Calculated properties

Formula  Space group  Case  Theory  Result
BiAsSe2Te  -  isolated sheet, ε_biax = +2% in plane  PET-OMAD-S (machine-learned potential)  energy relative to the unstrained cell 4.704 meV/atom; mean in-plane stress, positive in tension 1.298 N/m
AgK5S3  P-62m, No. 189  +1% (0001) biaxial strain  PBE  energy relative to the unstrained cell 0.521 meV/atom; mean in-plane stress, positive in tension 0.527 GPa